formula, space group, case, functional, E_vac − E_CBM [eV]
PbCl₂, -, "(001) surface slab, with a thickness of about 9 Å", r2SCAN+rVV10, 3.20
Hg₂CdSSe₂, Cmc2₁, "(100) surface, 6.4 Å thick film", r2SCAN, 4.26
BiHgBaNa, F4̄3m, "(110) surface, 8.5 Å thick film", HSE06, 3.02
SrCl4, P-1, "(100) surface, 5.1 Å film", r2SCAN, 4.93